{"formula": "YbPdLi4", "sg": "F-43m", "xc": "r2SCAN+SOC", "cell volume per atom [Å³/atom]": 18}
{"formula": "monoclinic Ga2Al2P3Sb", "sg": "C2", "case": "at a pressure of 6 GPa", "xc": "BEEF-vdW", "cell volume per atom [Å³/atom]": 21}